At the r2SCAN + transition-state theory with r2SCAN vibrations level, AuAl (P21/m) (stoichiometric crystal, cell with β = 92°) (remark: this method missed its lab check on diffusion in compounds; a lower path may exist) shows a Arrhenius activation energy at 300 °C of the net-transport (not tracer) diffusivity of Au (across (001)) of 2.12 eV, a log10 of the net-transport (not tracer) diffusivity of Au in cm²/s at 100 °C (across (001)) of -29.1, a log10 of the net-transport (not tracer) diffusivity of Au in cm²/s at 300 °C (across (001)) of -19.1, a log10 of the net-transport (not tracer) diffusivity of Au in cm²/s at 400 °C (across (001)) of -16.4, a prefactor of the net-transport (not tracer) diffusivity of Au (across (001)) of 0.3 cm²/s and an activation volume of the net-transport (not tracer) diffusivity of Au (across (001)) of 1.01 atomic volumes.